Within PBE, a freestanding sheet of Sn₄TeSSe₂ (remark: doubtful: it includes the strain energy of another functional's geometry) is found to have a mixing energy relative to isostructural Sn₂SSe and Sn₂TeSe sheets of 17.70 meV per atom.